Calculations on Ga3AlSb4 (P-4m2, tetragonal) with r²SCAN yield a calculated largest Eg near the Fermi energy of 0.691 eV and a calculated E_gap (HOMO-LUMO) of 0.691 eV.
Calculations on the (0001) surface of Fr2RbSb (P63/mmc) (6.0 Å film) with GGA-PBEsol yield a surface energy γ of 0.12 J/m2.
Calculations on the point defect Na_Ni in L12 PtNi3 (Pm-3m, cubic) (site fraction 1/24) with r²SCAN yield an a-axis length of 3.642 Å, a mean dopant–neighbour distance over the 12 closest atoms of 2.645 Å and a relative change in volume per atom of 1.588 %.
With r²SCAN, we obtain for FrCsMn2Br6 (P-6m2, hexagonal) (remark: not the ground state) a magnetic moment of 1.00 Bohr magnetons per atom.